Calculated properties

ordered ScTe<sub>0.5</sub>Se<sub>0.375</sub>S<sub>0.125</sub> (space group #166) / r²SCAN / σ<sub>abs</sub>/V for a small spherical nanoparticle in water at λ = 400–700 nm 21 μm²/μm³ / σ<sub>abs</sub>/V for a small spherical nanoparticle in water at λ = 700–1350 nm 10 μm²/μm³